DFT results

r²SCAN run on orthorhombic barium hydride(001), 11.6 Å thin film (remark: doubtful: it includes the strain energy of another functional's geometry) finished: surface energy = 0.52 J m⁻²
r²SCAN run on MoW₂O₉ (No. 65) finished: ΔHf = -2.16 eV/atom
GGA-PBEsol run on Fe6AlAsN2 (I-42m), (100) surface, 7.8 Å film (remark: doubtful: it includes the strain energy of another functional's geometry) finished: surface energy = 2.23 J m⁻²
GGA-PBEsol run on HfSnS₄ (No. 12), 2D form, 1L nanosheet finished: calculated VBM–CBM gap = 0.19 eV
LDA run on LiZn(001) (No. 227), 8.9 Å thin film finished: mean nearest-neighbor separation = 2.531 Å, geometric slab thickness excluding atomic radii = 7.967 Å, separation of the closest pair of atoms = 2.465 Å
PW91 run on Si2CGe (P3m1), Sb substituting for Si (3-fold site), 1 in 18 finished: electronic DOS in a window of about ±0.4 eV centered on the Fermi energy = 0.151 states/eV per atom
revTPSS run on Ge₅Si₉ (No. 44), point defect P_Si (site 5 of 9), 5.56% P substitution (remark: doubtful) finished: M_tot per cell = 0.063 μB, largest local spin magnetic moment μ_spin = 0.005 μB
AM05 run on Al₂BAs₃ (No. 156), point defect Se_As (next to 1 B), 1 in every 12 substituted finished: calculated largest energy gap near the Fermi level = 0.498 eV, calculated HOMO-LUMO energy gap ΔEHL = 0.000 eV